1. LuTeH (space group P-6m2): HSE06 calculated direct band gap 2.255 eV, hole effective mass (harmonic mean over directions) 0.188 m0